Q: What does r2SCAN meta-GGA give for an O vacancy with added 2 H near the interface of amorphous Al2O3 on amorphous InGa3Zn2O8 (5.2 Å into the amorphous Al2O3 from interface 1) (remark: one site in one model; a metastable level in HSE06; the same calculation in HSE06 missed its lab check)?
A: The Et − Ev (+1/0), a-InGa3Zn2O8 is 1.22 eV.